the reaction CH3CCCCH3* → CH3CCCCH2* + H* on Mo(110) was studied in r²SCAN+rVV10//rev-vdW-DF2 (remark: the same calculation in rev-vdW-DF2 missed its lab check), where its activation barrier relative to the adsorbed reactant equals 0.62 eV.

Within rev-vdW-DF2, CH3CH2C(ads) → CH3CHC(ads) + H(ads) on the Ru(0001) surface (remark: this method missed its lab check) is found to have an activation barrier relative to the adsorbed reactant of 0.36 eV.

Within optB88-vdW//rev-vdW-DF2, the H-elimination step cyclo[CCHCHCHCHCH]* → cyclo[CCCHCHCHCH]* + H* on an Rh(211) slab (remark: the same calculation in rev-vdW-DF2 missed its lab check) is found to have an activation barrier relative to the adsorbed reactant of 0.81 eV.